Calculated properties

a dielectric-dependent hybrid+SOC gives the Sr0.5Ca0.5Hf0.5Sn0.5O3/SrZrO3 heterojunction on SrZrO3(001) (remark: this method failed a lab check: barrier for electrons) a ΔEc (SrZrO3 relative to Sr0.5Ca0.5Hf0.5Sn0.5O3) of -0.353 eV. HSE06+SOC gives the In0.1875Al0.0625Ga0.75As/Al0.375Ga0.625As0.125P0.875 heterojunction on GaAs(001) a ΔEc (Al0.375Ga0.625As0.125P0.875 relative to In0.1875Al0.0625Ga0.75As) of 0.134 eV, a ΔEv (In0.1875Al0.0625Ga0.75As relative to Al0.375Ga0.625As0.125P0.875) of 0.502 eV, a computed band gap of In0.1875Al0.0625Ga0.75As of 1.12 eV and a computed band gap of Al0.375Ga0.625As0.125P0.875 of 1.76 eV. HSE06+SOC predicts that the Si1−xGex (x = 0.5625)/Si1−xGex (x = 0.375) heterojunction on Si0.4375Ge0.5625(001) has a ΔEc (Si0.625Ge0.375 relative to Si0.4375Ge0.5625) of -0.192 eV, a ΔEv (Si0.4375Ge0.5625 relative to Si0.625Ge0.375) of 0.115 eV, a computed band gap of Si0.4375Ge0.5625 of 0.958 eV and a computed band gap of Si0.625Ge0.375 of 0.880 eV. HSE06+SOC predicts that the AlxGa1−xN (x = 0.125)/AlxGa1−xN (x = 0.375) heterojunction on GaN(0001) has a ΔEc (Al0.375Ga0.625N relative to Al0.125Ga0.875N) of 0.285 eV, a computed band gap of Al0.125Ga0.875N of 3.47 eV and a computed band gap of Al0.375Ga0.625N of 3.88 eV. HSE06+SOC predicts that the AlxGa1−xN (x = 0.3125)/InxAl1−xN (x = 0.0625) heterojunction on AlN(0001) has a ΔEc (In0.0625Al0.9375N relative to Al0.3125Ga0.6875N) of 0.584 eV, a computed band gap of Al0.3125Ga0.6875N of 3.97 eV and a computed band gap of In0.0625Al0.9375N of 4.97 eV. HSE06+SOC predicts that In0.3125Ga0.6875As/AlAs0.75Sb0.25 on In0.3125Ga0.6875As(001) has a ΔEc (AlAs0.75Sb0.25 relative to In0.3125Ga0.6875As) of 0.617 eV, a ΔEv (In0.3125Ga0.6875As relative to AlAs0.75Sb0.25) of 0.210 eV, a computed band gap of In0.3125Ga0.6875As of 0.793 eV and a computed band gap of AlAs0.75Sb0.25 of 1.62 eV. HSE06+SOC gives the AlAs/Al0.25Ga0.75As0.5625Sb0.4375 heterojunction on GaAs(001) a ΔEc (Al0.25Ga0.75As0.5625Sb0.4375 relative to AlAs) of 0.242 eV, a ΔEv (AlAs relative to Al0.25Ga0.75As0.5625Sb0.4375) of -1.09 eV, a computed band gap of AlAs of 1.97 eV and a computed band gap of Al0.25Ga0.75As0.5625Sb0.4375 of 1.13 eV. HSE06+SOC predicts that the AlxGa1−xAs (x = 0.4375)/GaAs heterojunction on GaAs(110) has a ΔEc (GaAs relative to Al0.4375Ga0.5625As) of -0.370 eV, a ΔEv (Al0.4375Ga0.5625As relative to GaAs) of -0.247 eV, a computed band gap of Al0.4375Ga0.5625As of 1.92 eV and a computed band gap of GaAs of 1.30 eV. HSE06+SOC predicts that the ZnxCd1−xSe (x = 0.1875)/Hg0.625Cd0.375S0.875Se0.125 heterojunction on InP(001) has a ΔEc (Hg0.625Cd0.375S0.875Se0.125 relative to Zn0.1875Cd0.8125Se) of -0.711 eV, a ΔEv (Zn0.1875Cd0.8125Se relative to Hg0.625Cd0.375S0.875Se0.125) of 0.103 eV, a computed band gap of Zn0.1875Cd0.8125Se of 1.46 eV and a computed band gap of Hg0.625Cd0.375S0.875Se0.125 of 0.849 eV. HSE06+SOC gives In0.5Ga0.5P/In0.6875Al0.1875Ga0.125P on GaAs(001) a ΔEc (In0.6875Al0.1875Ga0.125P relative to In0.5Ga0.5P) of -0.00641 eV, a ΔEv (In0.5Ga0.5P relative to In0.6875Al0.1875Ga0.125P) of 0.0286 eV, a computed band gap of In0.5Ga0.5P of 1.94 eV and a computed band gap of In0.6875Al0.1875Ga0.125P of 1.96 eV. HSE06+SOC gives the InxAl1−xP (x = 0.5)/AlAs1−xSbx (x = 0.0625) heterojunction on GaAs(001) a ΔEc (AlAs0.9375Sb0.0625 relative to In0.5Al0.5P) of -0.0272 eV, a ΔEv (In0.5Al0.5P relative to AlAs0.9375Sb0.0625) of -0.394 eV, a computed band gap of In0.5Al0.5P of 2.20 eV and a computed band gap of AlAs0.9375Sb0.0625 of 1.78 eV. HSE06+SOC predicts that the In0.1875Al0.4375Ga0.375As/InxGa1−xAs (x = 0.3125) heterojunction on In0.375Al0.625As(001) has a ΔEc (In0.3125Ga0.6875As relative to In0.1875Al0.4375Ga0.375As) of -0.504 eV, a ΔEv (In0.1875Al0.4375Ga0.375As relative to In0.3125Ga0.6875As) of -0.220 eV, a computed band gap of In0.1875Al0.4375Ga0.375As of 1.44 eV and a computed band gap of In0.3125Ga0.6875As of 0.719 eV. HSE06+SOC gives In0.625Al0.375Sb/InSb on InSb(001) a ΔEc (InSb relative to In0.625Al0.375Sb) of -0.379 eV, a ΔEv (In0.625Al0.375Sb relative to InSb) of -0.0729 eV, a computed band gap of In0.625Al0.375Sb of 0.528 eV and a computed band gap of InSb of 0.0771 eV.